With BEEF-vdW, we obtain for Ti$_{Zr}$ (8-fold site) in ZrNiCuAl in No. 187 (1 out of 8) (remark: doubtful: it includes the strain energy of another functional's geometry) a substitution energy of 0.46 eV.

With DFT-PBEsol, we obtain for Cs$_4$BeAs$_2$ in No. 166 an energy of formation of -0.40 eV/atom.

Calculations on As$_{S}$ in RbEuS$_2$ in No. 166 (1 out of 14) with DFT-PBEsol yield a lattice constant a of 4.151 Å, a lattice constant c of 22.59 Å, a mean distance from the doped site to its 3 nearest neighbours of 2.933 Å and a change in volume per atom of 1.256 %.

Calculations on V$_{Al}^{0}$ in TiAlN$_2$ in No. 122 (32-atom cell, chemical potentials of the pure elements) with DFT-HSE06 (remark: doubtful: it includes the strain energy of another functional's geometry) yield a defect formation energy of 1.51 eV.